Calculated properties

Al3CuAg in P3m1, #156
functional: PET-OMat-S (machine-learned potential)
elastic stiffness coefficient c44: 21.38 GPa

ZnCu2 in I4/mmm, #139
functional: DFT (PBEsol)
electronic density of states near the Fermi level (within about 0.2 eV): 0.307 states/eV per atom
Fermi velocity averaged over the Fermi surface: 10.08 10⁵ m/s